Calculated properties

When a N dopant on an O site in cubic Y2O3 (charge -1, atom: Y with 1 N at 2.23 Å and 5 O at 2.26 to 2.38 Å, 2.2 Å from the defect) is calculated with PBEsol ΔSCF on r²SCAN geometries (remark: such values missed their lab check, which had only other elements), the ΔE_B(Y 3d) relative to the same site in the perfect lattice is -0.86 eV and the ΔE_B(Y 3d) relative to the perfect-crystal Y site average is -0.88 eV.